Task: estimate the DFT (PBEsol) result for monoclinic In2B4N3P3 (No. 8).
Answer: In–neighbour distance averaged over the 2 closest atoms 2.169 Å

Task: estimate the DFT (PBE) result for rhombohedral LiAgTa2O6 (No. 155).
Answer: hole effective mass (harmonic mean over directions) 1.995 m_e, Voigt–Reuss–Hill shear modulus 78.16 GPa, isotropic Young's modulus in the Voigt–Reuss–Hill (VRH) scheme 199.1 GPa, highest Γ-point phonon frequency of the simulation cell 885.8 cm-1, Voigt-Reuss-Hill Poisson ratio ν_VRH 0.274 and longitudinal wave velocity of the polycrystalline aggregate 5.549 km/s

Task: estimate the DFT-LDA result for a two-dimensional (2D) nanosheet of monoclinic HgPBr (No. 8) (layer number N = 1) (remark: doubtful: it includes the strain energy of another functional's geometry).
Answer: formation energy from the elements 0.00 eV per atom

Task: estimate the SevenNet-0 (machine-learned potential) result for rhombohedral Bi3SbSn4O14 (No. 166).
Answer: volume per atom 13.9 A^3/atom